First-principles data

[PBEsol on HSE06 geometries] 4H-SiC (P63mc), C on Si's site next to vanadium (V, which isn't a vacancy) on Si's site, 4H polytype, charge -1, spin 1, on the quasi-cubic site of Si and the quasi-cubic site of Si, about C1 symmetry, nucleus: Si with 4 C at 1.83 to 1.90 Å, 3.11 Å from the atom with the most spin (remark: the isotropic part lacks core polarization): ²⁹Si Fermi contact term = -21.0 MHz, A_dip(²⁹Si) (A∥ = A_iso + 2A_dip) = -0.85 MHz